ZrS2 (R-3m), -1% biaxial strain in the (0001) plane
functional: HSE06+D3(BJ)
computed smallest direct gap: 2.243 eV
strain energy per atom: 2.413 meV/atom
mean in-plane stress σ$_∥$ (positive = tensile): -1.823 GPa

LiCd$_2$InSe$_2$S$_2$ (Fmm2)
functional: PBEsol
computed smallest direct gap: 1.296 eV

YTiInGa (F-43m)
functional: PBEsol
remark: not the ground state
computed electronic band gap: 0.00 eV

Ag$_2$Al (Cmmm)
functional: EAM (force field)
remark: doubtful: it relaxed to a cell whose proportions differ from the given one's by over 8%
volume: 16.8 Å3/atom

P$_2$S (P2$_1$/m)
functional: PET-OMat-S+D3(BJ) (machine-learned potential)
lowest Γ-point phonon frequency excluding acoustic modes (imaginary reported as negative): 110.7 1/cm

YHTeSe (Pm)
functional: rVV10
volume: 27.3 Å3/atom

GaVO$_4$ (I4$_1$/a)
functional: r²SCAN+D3(BJ)
remark: doubtful: it relaxed to a cell whose proportions differ from the given one's by over 8%
static relative permittivity: 11.1

ordered In$_{0.2}$Ga$_{0.6}$Al$_{0.2}$N (R3m), (0001) plane strained biaxially by +1.6%
functional: GFN1-xTB (tight binding)
strain energy per atom: 3.977 meV/atom
mean in-plane stress σ$_∥$ (positive = tensile): 2.835 GPa